First-principles data

Task: estimate the r²SCAN+rVV10 result for a gain peak (mostly the C-H stretch of CH2 bonded to C and N) in the infrared difference spectrum (after less before, reacting groups only, field normal to the surface, 20 cm-1 line width) of the step O-H* + SiMe3(NEt2) → O-SiMe2(NEt2)* + CH4 on α-cristobalite SiO2(101) surface with 4.9 single silanol groups per nm² (1.6 nm² surface cell) (remark: such values missed their lab check in r2SCAN+rVV10; the product may have lower forms).
Answer: harmonic vibrational wavenumber ν̃ 2976 cm⁻¹